First-principles data

When LaRh2B2C (I4/mmm, No. 139) is calculated with DFT (r2SCAN), the bulk modulus is 198 GPa.
We ran DFT (r2SCAN) on PdPtBr4 (P-1, No. 2) and found that its volume is 28.5 Å³/atom.
When KCoCl3 (Pnma, No. 62) is calculated with r2SCAN+U+rVV10, the formation energy is -1.53 eV per atom.
When K2AgF6 (I4/mmm, No. 139) is calculated with r2SCAN+rVV10, the crystallographic density Dx is 3.68 g/cm3, the decomposition energy (negative if stable) is -43 meV/atom and the cohesive energy is 3.18 eV per atom.